Computed values

Task: estimate the r2SCAN meta-GGA result for In substituting for Si at the NiSi(212)/Si(001) interface (1.69×10¹⁴ per cm²) (remark: an idealized interface; this method failed its lab check).
Answer: shift of the electron barrier (doped less clean) -0.04 eV

Q: What does r2SCAN meta-GGA give for a ZrZn2/InP(110) Schottky contact?
A: The interface energy is 0.07 J/m².

Task: estimate the a dielectric-dependent hybrid + spin-orbit coupling result for β-Al1.5In0.25Ga0.25O3/β-Al0.75In0.5Ga0.75O3 on β-Ga2O3(010).
Answer: electron barrier from the first layer into the second -1.000 eV, calculated first layer's gap 6.176 eV and calculated second layer's gap 4.960 eV

Q: What does r²SCAN+rVV10 give for P21/m HfSe3(001) on P42/mnm SnO2(100)?
A: The work of separation is 0.26 J/m², the shortest distance across is 3.13 Å and the interface dipole is -0.51 eV.

Q: What does HSE06 hybrid DFT give for substitutional O on the As site at the As-terminated Al(001)/GaAs(001) interface (1.56×10¹⁴ per cm²) (remark: a nearly equal site gives another shift; an idealized interface; the same calculation in r2SCAN failed its lab check on Si and Ge)?
A: The segregation energy (from the interior of GaAs) is -1.34 eV and the shift of the electron barrier (doped less clean) is -0.29 eV.

Task: estimate the r2SCAN meta-GGA result for the Al0.5Hf0.5O1.07N0.46/Si interface (remark: a learned potential made the glass; this method failed its lab check).
Answer: insulator density 6.771 g/cm³ and insulator's optical permittivity 4.158

Task: estimate the r²SCAN+rVV10 result for β-Mo2N(001) with a cubic BaZrO3(100) overlayer (remark: carriers leaked into the film; it rests on a soft mode; this method missed its lab check).
Answer: static permittivity of the film along the normal 49.1

Q: What does r²SCAN with HSE06 band edges give for a Ca5Au2/c-BN(110) Schottky contact (remark: this method failed its lab check)?
A: The electron barrier is 2.19 eV and the hole barrier is 3.59 eV.